First-principles data

| compound | space group | theory | result |
|---|---|---|---|
| Ta3S5 | P1 | r2SCAN meta-GGA | C11 166 GPa; C12 55.9 GPa; C13 55.2 GPa; C22 218 GPa; C23 58.6 GPa; C33 198 GPa |
| YZrNi2 | P21/m | r2SCAN meta-GGA | ε_2^inter(0.5 eV) 78; ε_2^inter(0.75 eV) 53; ε_2^inter(1 eV) 34; ε_2^inter(1.25 eV) 27; ε_2^inter(1.5 eV) 24; ε_2^inter(2 eV) 22 |
| Rb3Ca2CdF9 | P-3m1 | r2SCAN meta-GGA | electron effective mass 0.61 m_e |
| C3H7N5O6 | No. 2 | r²SCAN+rVV10 shifted to the HSE06 gap | E_onset (direct absorption, α = 1/μm) 4.46 eV; theoretical absorption threshold measured from the band-gap energy 0.03 eV; E_onset (direct absorption, α = 10/μm) 4.55 eV; linear absorption coefficient (direct transitions, 589 nm) 0.00 per μm; theoretical maximum power conversion efficiency of a 0.5 μm thick solar cell from direct absorption 0.0 % |
| C20H16Cl2O4 | No. 2 | r²SCAN+rVV10 | average QTAIM charge of C 0.20 e; average QTAIM charge of H 0.08 e; average QTAIM charge of O -1.19 e; average QTAIM charge of Cl -0.27 e |
| EuSe | Pm-3m | r²SCAN+rVV10 | unscreened plasma frequency 1.26 eV; √⟨v_F²⟩ 2.65 ×10⁵ m/s; electrical resistivity times electron MFP 90.7 ×10⁻¹⁶ Ω m²; transport spin polarization P_t 100 % |
| Fe3Co2Pt3 | No. 71 | r2SCAN meta-GGA | C44 113 GPa; C55 81.6 GPa; C66 113 GPa |
| LuAl3(BO3)4 | R32 | r2SCAN meta-GGA | m_e* in the ab plane 5.7 m_e; electron effective mass along c 1.3 m_e |
| YMg14Si | No. 38 | r2SCAN meta-GGA | reflectivity (450 nm) 81 %; reflectivity (550 nm) 81 %; reflectivity (633 nm) 80 %; reflectivity (650 nm) 81 % |
| LiMgCl3 | No. 12 | r2SCAN meta-GGA | effective mass of holes in a direction inclined at 8° to [101] 1.2 m_e; effective mass of holes in a direction inclined at 8° to [10−1] 2.5 m_e; hole mass along the b-axis 10 m_e |
| Ti3Pt4 | No. 148 | r2SCAN meta-GGA | average volume per atom 16 A^3/atom |
| Sc2ZnIn | No. 123 | r2SCAN meta-GGA | unscreened plasma frequency 3.54 eV; √⟨v_F²⟩ 3.47 ×10⁵ m/s; electrical resistivity times electron MFP 15.7 ×10⁻¹⁶ Ω m²; smallest principal plasma frequency 3.47 eV; maximum Drude plasma frequency 3.68 eV; product of bulk resistivity and mean free path (ρ_0λ) along the optimal axis 14.8 ×10⁻¹⁶ Ω m² |
| ScMgAu4 | No. 12 | r2SCAN meta-GGA | K_0 116 GPa |
| CaFeV(P2O7)2 | No. 1 | r²SCAN+U | d_NN(P–O) 1.49 Å; d_NN(Fe–O) 1.93 Å; d_NN(V–O) 1.96 Å; d_NN(Ca–O) 2.23 Å |
| hexagonal AgNiO2 | No. 194 | r²SCAN+U | DOS at E_F 0.33 per eV per atom |
| Rb3CmSb2O6 | No. 164 | r2SCAN meta-GGA | m_e* (DOS) 1.4 m_e; effective conduction band density of states (300 K) 4e+19 cm⁻³; energy of the next same-spin conduction band above the lowest conduction band 0.12 eV; effective mass (holes) 2.6 m_e; m*_DOS,h 2.6 m_e; N_v at 300 K 1.1e+20 cm⁻³ |